{"compound": "Ag4GaAl7", "space_group": "P-3m1", "method": "DFT-r2SCAN", "heat of formation [eV/atom]": 0.00}
{"compound": "monoclinic MgSn2F6", "space_group": "P21/c", "method": "DFT-r2SCAN", "heat of formation [eV/atom]": -2.86}
{"compound": "tetragonal HfPd2Cu", "space_group": "P4/mmm", "method": "DFT-r2SCAN", "heat of formation [eV/atom]": -0.57}
{"compound": "HP-RbB3O5", "method": "DFT-r2SCAN", "heat of formation [eV/atom]": -2.57}
{"compound": "monoclinic Tl2YPuS4", "space_group": "P2/m", "method": "r2SCAN+rVV10", "heat of formation [eV/atom]": -1.62}
{"compound": "orthorhombic Sc5MgZn6", "space_group": "Immm", "method": "DFT-r2SCAN", "heat of formation [eV/atom]": -0.37}
{"compound": "orthorhombic LaRhGa2Si", "space_group": "Imm2", "method": "DFT-r2SCAN", "heat of formation [eV/atom]": -0.76}
{"compound": "trigonal TlMnInF6", "space_group": "P-31c", "method": "r2SCAN+U", "heat of formation [eV/atom]": -2.66}
{"compound": "hexagonal LaZr3N4", "space_group": "P63/mmc", "method": "DFT-r2SCAN", "heat of formation [eV/atom]": -1.83}
{"compound": "monoclinic Rb3ZnO3", "space_group": "C2/m", "method": "DFT-r2SCAN", "heat of formation [eV/atom]": -1.28}
{"compound": "LiTl", "space_group": "Pm-3m", "experiment": "formation enthalpy = -53.6 kJ/mol (β-brass type, 298 K)", "method": "DFT-r2SCAN", "heat of formation [eV/atom]": -0.25}
{"compound": "Mg2Rh5PtB2", "space_group": "P4/mbm", "method": "DFT-r2SCAN", "heat of formation [eV/atom]": -0.48}
{"compound": "rhombohedral Sr6PdPt", "space_group": "R-3", "method": "DFT-r2SCAN", "heat of formation [eV/atom]": -0.46}
{"compound": "Ac2RhCl", "space_group": "R-3m", "method": "r2SCAN+rVV10", "heat of formation [eV/atom]": -1.44}
{"compound": "B2 LuAu", "space_group": "Pm-3m", "method": "DFT-r2SCAN", "heat of formation [eV/atom]": -0.92}
{"compound": "monoclinic Li(NH3)2Cl", "space_group": "C2/c", "method": "r2SCAN+rVV10", "heat of formation [eV/atom]": -0.71}
{"compound": "tetragonal Ca5Pd4Zn", "space_group": "P4/mmm", "method": "DFT-r2SCAN", "heat of formation [eV/atom]": -0.58}
{"compound": "trigonal CaYNi2P2", "space_group": "P-3m1", "method": "DFT-r2SCAN", "heat of formation [eV/atom]": -1.20}
{"compound": "LaRhAu2", "space_group": "I4/mmm", "method": "DFT-r2SCAN", "heat of formation [eV/atom]": -0.62}
{"compound": "tetragonal BaNi4Ga2", "space_group": "P42/mnm", "method": "DFT-r2SCAN", "heat of formation [eV/atom]": -0.13}
{"compound": "rhombohedral Ba2LaRh9", "space_group": "R-3m", "method": "DFT-r2SCAN", "heat of formation [eV/atom]": -0.23}
{"compound": "cubic Cs2RbVBr6", "space_group": "Fm-3m", "method": "r2SCAN+U+rVV10", "heat of formation [eV/atom]": -1.65}
{"compound": "trigonal PbScInBr6", "space_group": "P312", "method": "r2SCAN+rVV10", "heat of formation [eV/atom]": -1.34}
{"compound": "orthorhombic RbCuAlF6", "space_group": "Pnma", "method": "r2SCAN+U", "heat of formation [eV/atom]": -3.09}